Computed values

formula  symmetry  case  measured  theory  result
rhombohedral As1 Hf2 I2  R-3m  -  -  PBE  average volume per atom 30.6 Å^3/atom
monoclinic Al1 Li1 O4 Si1  Pc  -  Al1 Li1 O4 Si1 (low eucryptite, trigonal): density = 2.67 g/cm³ (293 K)  HSE06  calculated minimum direct band gap 6.99 eV; D<sub>calc</sub> 2.58 g cm⁻³; decomposition energy (negative if stable) 44 meV per atom
cubic Bi1 La1 Pd1  F-43m  -  -  r2SCAN  ΔE<sub>f</sub> -1.09 eV/atom
rhombohedral O4 Tl3 V1  R3m  spin polarization neglected  -  r2SCAN  calculated electronic band gap 2.47 eV
orthorhombic K1 Nb1 O6 W1  Pmn2<sub>1</sub>  -  -  r2SCAN  magnetic moment 0.00 μB/atom
orthorhombic Na5 O8 S1 V1  Pmn2<sub>1</sub>  -  -  r2SCAN  D<sub>calc</sub> 2.36 g cm⁻³; decomposition energy (negative if stable) 21 meV per atom; energy of cohesion 4.53 eV/atom
K2NiF4-type Sr<sub>2</sub>HfO<sub>4</sub>  -  -  -  PBE  D<sub>calc</sub> 6.36 g cm⁻³; decomposition energy (negative if stable) 23 meV per atom; energy of cohesion 6.29 eV/atom
NaEuMo2O8  I-4  -  -  PBEsol  f-electron excitation energy to the unoccupied bands in the Hubbard-I approximation 8.1 eV
rhombohedral F6 Ge1 Li1 Na1  R3  -  -  r2SCANh  average volume per atom 11.6 Å^3/atom
cubic F6 Mn1 U1  Fm-3m  gap: HSE06, wavelength: 589, thickness: 500  -  r2SCAN+U  calculated Kane energy at the minimum direct band gap 0.00 eV
orthorhombic Bi1 K1 S4 Th1  Cmc2<sub>1</sub>  -  -  r2SCAN+rVV10  D<sub>calc</sub> 5.22 g cm⁻³; decomposition energy (negative if stable) 80 meV per atom; energy of cohesion 4.62 eV/atom
trigonal Al1 F6 Lu1  P-31c  -  -  r2SCAN  average volume per atom 12.6 Å^3/atom